LDA predicts that Cs2RbTaO8 in I-42m (+3% biaxial strain in the (001) plane, other dimensions held) has a mean in-plane stress σ∥ (positive = tensile) of 2.633 GPa.

r2SCAN gives sulphur (S) in P3121, No. 152 a wavenumber of the lowest-lying optical phonon at the Brillouin zone centre (negative if imaginary) of 98.81 cm-1.

PBEsol predicts that CIn2OTi4 in P-3m1, No. 164 (biaxial ε∥ = -1.5%, (0001) plane) has a mean density of states in a window of roughly ±0.2 eV centred on EF of 0.521 states/eV per atom, a strain energy per atom of 5.621 meV atom⁻¹ and a mean in-plane stress σ∥ (positive = tensile) of -4.117 GPa.

PBE gives a two-dimensional structure of CIY (in-plane εxx = εyy = +2.4%) a mean NN distance of 2.270 Å, a thickness between the outermost atoms of 6.818 Å, a minimum first-shell coordination distance d_min of C of 1.325 Å and a longest C–neighbour distance in the first coordination sphere of 1.325 Å.

LDA gives hcp Cu in P63/mmc (+3% biaxial strain in the (11-20) plane, other dimensions held) a mean density of states in a window of roughly ±0.2 eV centred on EF of 0.320 states/eV per atom, an average electron speed at the Fermi level of 9.957 10⁵ m/s, a strain energy per atom of 22.76 meV atom⁻¹ and a mean in-plane stress σ∥ (positive = tensile) of 10.20 GPa.

PBEsol gives Nb2O9Sr3Zr in P-3m1, No. 164 a theoretical density of 5.675 g cm⁻³, a mean NN distance of 2.182 Å, a lattice parameter a of 5.739 Å, a c-axis length of 7.014 Å and a ⟨d⟩ from the Zr site to its 6 NNs of 2.071 Å.

PBE+D3(BJ) gives ordered In0.25Ga0.5Al0.25S in P3m1, No. 156 an electron effective mass m* of 0.66 mₑ.

PET-MAD-S 1.6 (machine-learned potential) predicts that ordered Sc0.5Ga0.5N in P4/mmm, No. 123 has a cell volume per atom of 10.5 Å³ per atom.

MACE-MPA-0+D3(BJ) (machine-learned potential) gives S5SeSn2Ti in P3m1, No. 156 (under uniaxial strain of +1.5% in the [0001] direction) a cell volume per atom of 22.0 Å³ per atom.

rVV10 gives Na2ScBiSb in P4/nmm (at 1.5 GPa) a mean density of states in a window of roughly ±0.2 eV centred on EF of 0.822 states/eV per atom.

MACE-MPA-0 (machine-learned potential) gives FeO3Sc in R32, No. 155 (remark: not the ground state) a cell volume per atom of 11.4 Å³ per atom.

SevenNet-l3i5+D3(BJ) (machine-learned potential) predicts that niobia (Nb2O5) in P2/m, No. 10 has a total-energy difference E − E_Pmmn of 19.91 meV atom⁻¹.

PBE gives ordered Hf0.25Zr0.5Ti0.25Se2 in I-42m, No. 121 a cell volume per atom of 24.0 Å³ per atom.

B3LYP predicts that NdO6PbTaZn in F-43m, No. 216 (at 20 GPa) (remark: doubtful: the step to a band edge, which was taken from another method's bands, may not hold here) has a calculated bandgap energy of 0.63 eV.

PBEsol predicts that NbO6Sr2Ti in P4/mmm, No. 123 (biaxial ε∥ = +0.5%, (001) plane) has a cell volume per atom of 12.5 Å³ per atom.

Tersoff (force field) gives ordered Si0.5Ge0.5 in R-3m, No. 166 (under uniaxial strain of +0.5% in the [0001] direction) a strain energy per atom of 0.272 meV atom⁻¹ and a σ_uniaxial (tensile > 0) of 0.817 GPa.

PBE gives ordered CuIn0.5Ga0.5O2 in Pnnm, No. 58 (biaxial ε∥ = +2%, (100) plane) (remark: doubtful: the gap is so narrow that the bands may be inverted) an electron effective mass m* of 0.43 mₑ.

RPBE predicts that cubic lead titanium oxide (at 3 GPa) has a calculated bandgap energy of 1.68 eV.

PBEsol gives AuPt in P-6m2, No. 187 (remark: doubtful) a mean density of states in a window of roughly ±0.2 eV centred on EF of 0.505 states/eV per atom.

PBE gives Cu3Au-type NiPt3 (biaxial ε∥ = -2.4%, (110) plane) a mean density of states in a window of roughly ±0.4 eV centred on EF of 1.416 states/eV per atom and a largest atomic spin magnetic moment of 0.866 μB.

LDA predicts that ZrSnSe4 in P-3m1 (+2% biaxial strain in the (0001) plane, other dimensions held) has a calculated Eg (direct) of 0.941 eV.

optB88-vdW predicts that perovskite-type rubidium niobate in Amm2, No. 38 has a calculated Eg (direct) of 3.041 eV.

LDA predicts that SnGe3 in P3m1 (-0.8% biaxial strain in the (0001) plane) has a cell volume per atom of 24.2 Å³ per atom.

PBEsol gives Co6NbW in P-6m2, No. 187 a bulk elastic modulus of 290 GPa.

PET-OMat-S+D3(BJ) (machine-learned potential) predicts that a two-dimensional structure of PtS4Zr (+1.6% uniaxial strain along the shortest lattice vector) has a strain energy per atom of 2.315 meV atom⁻¹ and a σ2D (uniaxial, tensile positive) of 1.337 N/m.

HSE06 predicts that hausmannite (trimanganese tetroxide) (+2% biaxial strain in (100), no Poisson relaxation) (remark: not the ground state) has a net spin moment of 1.86 Bohr magnetons per atom. Experimentally, unstrained Mn3O4 (body-centred tetragonal, I41/amd) has a saturation moment per atom of 0.264 μB (0 K).

PBEsol predicts that Ga3NPAs in P3m1 (on the lattice of Al3NPAs) has a mean NN distance of 2.159 Å and an average Ga-site bond length (first coordination sphere) of 2.227 Å.

PBEsol predicts that AsBaNi2P in I4mm, No. 107 (biaxial ε∥ = +1%, (001) plane) (remark: doubtful: the k-mesh, or the interpolation on it, may be too coarse) has a mean density of states in a window of roughly ±0.2 eV centred on EF of 0.739 states/eV per atom.

PBEsol gives a two-dimensional structure of BiInS3 (using the BiInSe3 cell parameters) a wavenumber of the lowest-lying optical phonon at the Brillouin zone centre (negative if imaginary) of 38.07 cm-1.

HSEsol predicts that MoO5W in I4mm, No. 107 (at 5 GPa) has a calculated bandgap energy of 0.00 eV.

PBEsol predicts that GeTa in F-43m, No. 216 (remark: without LO-TO splitting) has a highest phonon wavenumber at q = 0 (without LO–TO splitting) of 243 cm-1.

LDA predicts that gallium(III) antimonide (GaSb) in Pmmn, No. 59 (remark: doubtful: the cells may differ in a second way, such as a distortion that only some of them made, so their differences needn't come from the stated change) has a mean density of states in a window of roughly ±0.4 eV centred on EF of 0.488 states/eV per atom.